Compound  Symmetry  Case  Functional  Volume per atom [Å3/atom]
ZrTaC2  #123  biaxial ε∥ = -0.8%, (001) plane  GGA-PBE  12